Calculated properties

At the r2SCAN+rVV10 level, HfTeSe (#156) shows a largest plasma energy ħω_p along any direction of 0.36 eV.
According to r2SCAN+rVV10, NaBa3In (Cmcm) has a largest plasma energy ħω_p along any direction of 1.65 eV.
At the r2SCAN+D4 level, LaZrRh (#129) shows a largest plasma energy ħω_p along any direction of 4.76 eV, a ρλ figure of merit of 11.7 10⁻¹⁶ Ω m², a resistivity × electron MFP, best axis of 10.8 10⁻¹⁶ Ω m² and a resistivity–mean free path product along the least favorable axis of 12.1 10⁻¹⁶ Ω m².